Computed values

R-phase NiTi (P-3), ε_[0001] = +1%, uniaxial by HSE (remark: doubtful: the cell may not be fully relaxed) → density of states within about 0.4 eV of the Fermi level 0.683 states/eV per atom, energy relative to the unstrained cell 0.583 meV/atom, uniaxial stress, positive in tension 0.977 GPa